DFT results

crystal & symmetry & system & theory & E_vac − EF [eV] \\
\hline
Zr5C2N3 & I4/mmm & (110) surface, 6.9 Å film & DFT-PBEsol & 2.9 \\